Task: estimate the LAK on r²SCAN geometries result for an O atom (bonded to 3 In; 2.59 Å from the defect) at interstitial H (charge -1; as a hydroxyl; nearest metals In at 2.4 Å, In at 2.5 Å, In at 2.6 Å, Ga at 2.9 Å and In at 2.9 Å) in amorphous In-Ga oxide (In:Ga = 3:1) (remark: such values missed their lab check; a learned potential made the glass; it may ionize in a larger cell; metals trap two of the electrons, and in HSE06 such forms are almost never as stable as charge +1).
Answer: ¹⁷O C_Q 4.23 MHz

Q: What does HSE06 on r²SCAN geometries give for an O atom (bonded to 1 In and 2 Ga; 2.71 Å from the defect) at an O vacancy holding one H (charge -1; as H on metal; the missing O was bonded to 1 In, 1 Ga and 1 Zn; nearest metals Zn at 1.8 Å, In at 1.8 Å, In at 2.8 Å, In at 2.9 Å and Ga at 3.1 Å) in amorphous In-Ga-Zn-O (In:Ga:Zn = 4:2:3) (remark: such values missed their lab check; a learned potential made the glass; metals trap two of the electrons, and in HSE06 such forms are almost never as stable as charge +1)?
A: The ¹⁷O C_Q is -4.31 MHz.

Q: What does PBEsol on HSE06 geometries give for interstitial Nb in diamond cubic Si [Fd-3m] (charge +2, spin 3/2, about Td symmetry, nucleus: Si with 4 Si at 2.35 to 2.44 Å and 1 Nb at 2.79 Å, 2.79 Å from the atom with the most spin, mean of 6 alike) (remark: sensitive to the k-mesh)?
A: The net spin within the atom's Voronoi cell is 0.093 electrons.

Task: estimate the scalar-relativistic r²SCAN result for a pair of neutral Sc and Xe atoms in vacuum (lowest-energy state found, separate α and β spatial orbitals).
Answer: Nα − Nβ at R = 0.25 Å 3, Nα − Nβ at R = 0.4 Å 1, Nα − Nβ at R = 0.45 Å 1, Nα − Nβ at R = 0.5 Å 1, Nα − Nβ at R = 0.6 Å 1 and Nα − Nβ at R = 0.7 Å 1

Q: What does r²SCAN + Boltzmann transport with a constant mean free path give for ScPtSi [Pnma] (r2SCAN-optimized geometry with lattice parameters b < a < c) (remark: this method missed its lab check; so anisotropic that a polycrystal's value can lie far from the mean)?
A: The low-field Hall coefficient R0 for H ∥ a at T = 295 K is 3.93 ×10⁻¹⁰ m³/C, the weak-field ordinary Hall coefficient at 295 K with the magnetic field along the b axis is 2.14 ×10⁻¹⁰ m³/C, the ordinary Hall coefficient R0 in the low-field limit (T = 295 K, H ∥ c, negative for electrons) is 3.08 ×10⁻¹⁰ m³/C and the ordinary Hall coefficient R0 in the weak-field limit at 295 K, averaged over directions (negative for electron-like carriers) is 3.05 ×10⁻¹⁰ m³/C.

Q: What does transition-state theory on optB88-vdW//r²SCAN+rVV10 give for HfCl4 adsorbed on a full inhibitor layer of benzenethiol (bound by PhSH → C6H5* + S* + ½ H2; 1.9 per nm²), less one molecule per cell, on clean (0001) facet of Ru (1.57 nm² periodic slab model) (remark: not checked against measurements; with estimated vibrations)?
A: The molecular desorption activation energy from the local Arrhenius slope at 250 °C is 2.31 eV, the log10(k_des/s⁻¹) for molecular desorption at 150 °C is -9.9, the log10(k_des/s⁻¹) for molecular desorption at 250 °C is -4.6 and the log10(k_des/s⁻¹) for molecular desorption at 350 °C is -1.1.

Q: What does HSE06 on r²SCAN geometries give for a Zn atom (bonded to 4 O; 3.60 Å from the defect) at interstitial H (charge -1; as H on metal; nearest metals Zn at 1.6 Å, Ga at 2.4 Å, Zn at 2.8 Å, Zn at 2.9 Å and Zn at 3.0 Å) in amorphous In-Ga-Zn-O (In:Ga:Zn = 1:3:6) (remark: such values missed their lab check; a learned potential made the glass; usually not the lowest form at this charge)?
A: The QCC C_Q for Zn-67 is 21.4 MHz.

Q: What does r²SCAN give for GaN in the NaCl (B1) structure containing 8.33% zinc and 8.33% silicon on the metal sites (fully relaxed Ga40Zn4Si4N48 supercell, one special quasi-random structure) (remark: not checked against measurements)?
A: The cell length a is 4.204 Å.

Task: estimate the PBEsol on HSE06 geometries result for C on the La site in hexagonal La2O3 (charge +3, spin 1, about C1 symmetry, nucleus: La with 7 O at 2.32 to 2.70 Å, 2.7 Å from the atom with the most spin) (remark: a lower, rearranged state exists; not fully relaxed; the isotropic part lacks core polarization).
Answer: isotropic hyperfine constant a_iso of ¹³⁹La -13.4 MHz and anisotropic ¹³⁹La hyperfine coupling constant b (A∥ = a + 2b) 12.7 MHz

Task: estimate the r²SCAN ΔSCF on r²SCAN+rVV10 geometries result for a C atom (in C5H5Co; bonded to H, 2 C and Co; one of 5 alike) of reacted CoCp(CO)2 (split into C5H5Co (on Si and Ti), CO (on Ti) and CO (on Si and Ti)) on bare (001) surface of C54-TiSi2 (at a coverage of 0.64/nm²) (remark: not checked against measurements; the thin slab distorts; the surface is metastable, as it has a lower form; other products may be lower).
Answer: core-level C 1s binding-energy shift (relative to C bonded to H, 2 C and Co in gaseous CoCp(CO)2, after adding the adsorbate-free surface's work function) -2.63 eV, initial-state part of the C 1s shift (relative to C bonded to H, 2 C and Co in gaseous CoCp(CO)2, after adding the adsorbate-free surface's work function) -0.36 eV and final-state (screening) part of the C 1s shift (relative to C bonded to H, 2 C and Co in gaseous CoCp(CO)2, after adding the adsorbate-free surface's work function) -2.27 eV

Task: estimate the rev-vdW-DF2 result for CH3CHCH* on the N-terminated ε-TaN(10-11) surface.
Answer: nearest surface Ta distance from adsorbate C 2.18 Å, nearest surface Ta distance from adsorbate H 2.06 Å, r_max(C–H), adsorbate-internal bonds 1.15 Å and longest C-C bond length in the adsorbate 1.53 Å

Q: What does PBEsol give for Ta at the coincidence interface of Ir(111) with Ti-terminated TiN(111) (one solute atom per 1.02 nm², matched at 16:13 surface cells, rotated by 13.9°, TiN strained by 0.8% and 0.8%) (remark: the same calculation in r2SCAN missed its lab check; an idealized interface, with no sites tried inside the TiN; the conductor would break within itself first)?
A: The Rice-Wang change in cleavage work per impurity atom (negative when embrittling), impurity left on the TiN side of the cleaved interface is 4.48 eV.

Task: estimate the transition-state theory on optB88-vdW//r²SCAN+rVV10 result for the reaction O-H* + Ru(EtCp)2 → O-Ru(EtCp)* + EtCpH (Ru(EtCp)2 = bis(ethylcyclopentadienyl)ruthenium) at a full inhibitor layer of acetylacetone (enol) (bound by Hacac + OH* → C5H7O2* + H2O; 3.1 per nm²), less one molecule per cell, on amorphous Ta2O5 with 4.7×10¹⁴ OH/cm² (cell footprint 1.27 nm², gas pressure set to 10 Pa) (remark: not checked against measurements; a lower path may exist; one patch of a glass that a learned potential made; the slab has a lower form; with estimated vibrations).
Answer: Arrhenius activation energy at 250 °C, relative to the adsorbed state 2.29 eV, base-10 logarithm of the unimolecular rate constant from the adsorbed state in s⁻¹ at 250 °C -10.1, log10 of the reverse rate constant in s⁻¹ at 250 °C 1.9 and log10 of the probability of reaction per gas-surface collision at 250 °C -16.2

Q: What does HSE06+D3(BJ)//r²SCAN+rVV10 give for a 2-atom Pt cluster on bare β-Si3N4(0001) (lowest form found, unreacted with the surface) (remark: the same calculation in r2SCAN+rVV10 missed its lab check; the surface is metastable, as it has a lower form)?
A: The energy per atom to break the cluster up completely into isolated adatoms on the surface is 0.20 eV, the E_detach (one atom to an isolated adatom) is 0.41 eV and the binding energy per atom relative to free atoms (positive = bound) is 5.49 eV.

Task: estimate the PBE0-D3(BJ) result for gaseous MoO2Br2.
Answer: electric dipole moment 1.44 D, highest occupied molecular orbital energy -9.21 eV, calculated HOMO–LUMO separation 5.38 eV, zero-point energy (ZPE) 22.5 kJ mol⁻¹ and standard molar entropy at 298 K 359 J/(mol K)

Task: estimate the HSE06 on r²SCAN geometries result for an O atom (bonded to 3 In and 1 Zn; to 2 In, 1 Ga and 1 Zn without the defect; 2.66 Å from the defect) at interstitial H (charge -1; as H on metal; nearest metals In at 1.8 Å, Zn at 1.9 Å, Zn at 1.9 Å, Zn at 2.3 Å and Ga at 3.2 Å) in amorphous In-Ga-Zn-O (In:Ga:Zn = 2:1:1) (remark: such values missed their lab check; a learned potential made the glass; usually not the lowest form at this charge; the sign means little, as η is near 1).
Answer: ¹⁷O C_Q -3.79 MHz